HfZrTi2Al2 (P-6m2), compare: mixture; BEEF-vdW against the same mixture; BEEF-vdW decomposition energy ΔE_d (compound minus competing-phase mixture) 34 meV/atom
radium azide (#12), compare: mixture; BEEF-vdW against the same mixture; BEEF-vdW decomposition energy ΔE_d (compound minus competing-phase mixture) 96 meV/atom
Li8Sb2O8(O2) (#2), compare: mixture; BEEF-vdW against the same mixture; BEEF-vdW decomposition energy ΔE_d (compound minus competing-phase mixture) 34 meV/atom
boroethane (#14), compare: mixture; BEEF-vdW against the same mixture; BEEF-vdW decomposition energy ΔE_d (compound minus competing-phase mixture) -5 meV/atom
Ta2TcN2 (I4/mmm), compare: mixture; BEEF-vdW against the same mixture; BEEF-vdW decomposition energy ΔE_d (compound minus competing-phase mixture) 2 meV/atom